Computed values

At the DFT (PBEsol) level, RuMoWTiO8 (space group Pm, no. 6) shows a density ρ of 7.175 g/cc, a mean nearest-neighbour distance of 1.930 angstrom, a unit-cell parameter a of 4.768 angstrom, a unit-cell edge length b of 2.847 angstrom, a c lattice constant of 9.493 angstrom and a lattice parameter β (conventional cell) of 91.18 degrees. According to r2SCAN meta-GGA, 4H-GeC (started as P63mc) has a density ρ of 5.892 g/cc, a mean nearest-neighbour distance of 1.977 angstrom, a unit-cell parameter a of 3.227 angstrom, a c lattice constant of 10.58 angstrom and a shortest Ge nearest-neighbor distance of 1.976 angstrom. At the r2SCAN meta-GGA level, Ti3WSi4 (space group Pm, no. 6) shows a density ρ of 6.309 g/cc, a mean nearest-neighbour distance of 2.462 angstrom, a unit-cell parameter a of 4.942 angstrom, a unit-cell edge length b of 3.664 angstrom, a c lattice constant of 6.392 angstrom and a lattice parameter β (conventional cell) of 90.64 degrees. Experiment gives SeS (phase not stated) a density of 3.29 g/cm³. According to PBE+D3(BJ), SeS (space group P1, no. 1) (P1 order with 33% unlike pairs) has a density ρ of 3.884 g/cc, a mean nearest-neighbour distance of 2.206 angstrom, a unit-cell edge length b of 6.316 angstrom and a c lattice constant of 6.316 angstrom. According to r2SCAN meta-GGA, TaW2MoSi8 (space group P2/m, no. 10) has a density ρ of 8.799 g/cc, a mean nearest-neighbour distance of 2.616 angstrom, a unit-cell parameter a of 4.557 angstrom, a unit-cell edge length b of 4.559 angstrom, a c lattice constant of 7.896 angstrom and a lattice parameter β (conventional cell) of 90.05 degrees. As measured, Ti (P63/mmc) has a density of 4.5 g/cm³ (298 K). As measured, Ti (fcc, Fm-3m) has a = 4.116 Å (film, nanostructure, nanocrystalline, ECR plasma sputtered on NaCl, X-ray and electron diffraction). At the DFT (PBE) level, Ti (space group Fm-3m, no. 225) shows a density ρ of 4.600 g/cc, a mean nearest-neighbour distance of 2.902 angstrom, a unit-cell parameter a of 4.104 angstrom and an average Ti-site bond length (12 nearest neighbors) of 2.902 angstrom. At the DFT (PBEsol) level, ZnAuAlO4 (space group R3m, no. 160) shows a density ρ of 7.392 g/cc, a mean nearest-neighbour distance of 1.955 angstrom, a unit-cell parameter a of 3.321 angstrom, a c lattice constant of 24.94 angstrom and an average Al-site bond length (5 nearest neighbors) of 1.905 angstrom. In the lab, unstrained CsPbCl3 (cubic perovskite, Pm-3m) shows a density of 4.168 g/cm³ (323 K, X-ray). At the DFT (PBE) level, cubic CsPbCl3 (space group Pm-3m) (-0.8% biaxial strain in the (001) plane) shows a density ρ of 4.003 g/cc, a mean nearest-neighbour distance of 3.081 angstrom, a distance from cesium to the closest atom in its first coordination shell of 4.016 angstrom, a distance from Cs to its farthest first-shell neighbor of 4.038 angstrom and a strain perpendicular to the (001) plane of 0.271 %. According to DFT (PBE), NaLiPdH4 (space group I-4m2, no. 119) has a density ρ of 2.868 g/cc, a mean nearest-neighbour distance of 1.860 angstrom, a unit-cell parameter a of 5.117 angstrom, a c lattice constant of 6.208 angstrom and an average Li-site bond length (8 nearest neighbors) of 2.389 angstrom. According to DFT (PBE), Ti3AlN (space group Pm-3m) (-3% uniaxial strain along [110]) has a density ρ of 4.394 g/cc, a mean nearest-neighbour distance of 2.209 angstrom, a distance from aluminum to the closest atom in its first coordination shell of 2.831 angstrom, a distance from Al to its farthest first-shell neighbor of 2.929 angstrom and a ⟨ε⊥⟩ of 1.127 %. At the DFT (PBEsol) level, Ni2AuAg (space group P2/m, no. 10) shows a density ρ of 12.74 g/cc, a mean nearest-neighbour distance of 2.649 angstrom, a unit-cell parameter a of 4.554 angstrom, a unit-cell edge length b of 2.725 angstrom, a c lattice constant of 4.731 angstrom and a lattice parameter β (conventional cell) of 110.4 degrees. At the DFT (PBEsol) level, ordered Sn0.25Ge0.25Si0.5O2 (space group P321, no. 150) (P321 order with 0% unlike pairs) shows a density ρ of 2.850 g/cc, a mean nearest-neighbour distance of 1.707 angstrom, a unit-cell parameter a of 5.224 angstrom and a c lattice constant of 18.51 angstrom. At the DFT (PBEsol) level, Ba2ZrNbO6 (space group P4/mmm, no. 123) shows a density ρ of 6.553 g/cc, a mean nearest-neighbour distance of 2.218 angstrom, a unit-cell parameter a of 4.124 angstrom, a c lattice constant of 8.267 angstrom and an average Zr-site bond length (6 nearest neighbors) of 2.080 angstrom. In experiments on BaSnO3 (cubic, Pm-3m), the density is 7.24 g/cm³ (298 K). At the DFT (PBEsol) level, BaSnO3 (space group R-3c) shows a density ρ of 7.201 g/cc, a mean nearest-neighbour distance of 2.230 angstrom, a unit-cell parameter a of 5.831 angstrom, a c lattice constant of 14.28 angstrom and a shortest Sn nearest-neighbor distance of 2.062 angstrom. At the PBE+D3(BJ) level, W3TaS8 (space group P-6m2, no. 187) shows a density ρ of 7.719 g/cc, a mean nearest-neighbour distance of 2.421 angstrom, a unit-cell parameter a of 3.191 angstrom, a c lattice constant of 24.13 angstrom and an average Ta-site bond length (6 nearest neighbors) of 2.442 angstrom. At the r2SCAN meta-GGA level, Li3NbO4 (space group Pnma, no. 62) shows a density ρ of 3.201 g/cc, a mean nearest-neighbour distance of 1.885 angstrom, a unit-cell parameter a of 11.03 angstrom, a unit-cell edge length b of 6.490 angstrom, a c lattice constant of 5.151 angstrom and an average Nb-site bond length (4 nearest neighbors) of 1.854 angstrom. At the DFT (PBE) level, Si3P4 (space group P6_3/m, no. 176) shows a density ρ of 2.268 g/cc, a mean nearest-neighbour distance of 2.254 angstrom, a unit-cell parameter a of 9.784 angstrom, a c lattice constant of 3.677 angstrom and an average P-site bond length (3 nearest neighbors) of 2.258 angstrom. According to DFT (PBEsol), ordered In0.125Sc0.625Al0.25N (space group I-4m2, no. 119) has a density ρ of 3.926 g/cc, a mean nearest-neighbour distance of 1.995 angstrom, a unit-cell parameter a of 6.724 angstrom, a c lattice constant of 9.462 angstrom and an average Sc-site bond length (4 nearest neighbors) of 2.087 angstrom. At the DFT (PBE) level, Hg5Se2Te3 (space group Cm) shows a density ρ of 7.464 g/cc, a mean nearest-neighbour distance of 2.768 angstrom, a unit-cell parameter a of 15.25 angstrom, a unit-cell edge length b of 4.608 angstrom, a c lattice constant of 11.26 angstrom and a lattice parameter β (conventional cell) of 119.7 degrees. According to rev-vdW-DF2, TiReS2Se2 (space group P3m1, no. 156) has a density ρ of 6.446 g/cc, a mean nearest-neighbour distance of 2.456 angstrom, a unit-cell parameter a of 3.352 angstrom, a c lattice constant of 12.08 angstrom and an average Ti-site bond length (6 nearest neighbors) of 2.491 angstrom. According to DFT (PBE), In2GaAl2P5 (space group Cm) has a density ρ of 3.687 g/cc, a mean nearest-neighbour distance of 2.420 angstrom, a unit-cell parameter a of 20.86 angstrom, a unit-cell edge length b of 4.012 angstrom, a c lattice constant of 5.685 angstrom and a lattice parameter β (conventional cell) of 105.8 degrees. According to DFT (PBE), Al2AsBi (space group P3m1, no. 156) has a density ρ of 4.995 g/cc, a mean nearest-neighbour distance of 2.569 angstrom, a unit-cell parameter a of 4.282 angstrom, a c lattice constant of 7.076 angstrom and an average Bi-site bond length (4 nearest neighbors) of 2.715 angstrom. At the DFT (PBE) level, ordered Ba0.5Sr0.5HfO3 (space group P4/mmm, no. 123) shows a density ρ of 7.787 g/cc, a mean nearest-neighbour distance of 2.247 angstrom, a unit-cell parameter a of 4.166 angstrom, a c lattice constant of 8.331 angstrom and an average Sr-site bond length (12 nearest neighbors) of 2.922 angstrom. Measurements on Li2HfO3 (Cc) find a density of 6.54 g/cm³ (directly measured, not X-ray density). According to DFT (PBEsol), Li2HfO3 (space group C2/m) has a density ρ of 6.664 g/cc, a mean nearest-neighbour distance of 2.094 angstrom, a unit-cell parameter a of 5.348 angstrom, a unit-cell edge length b of 9.194 angstrom, a c lattice constant of 5.203 angstrom and a lattice parameter β (conventional cell) of 110.5 degrees.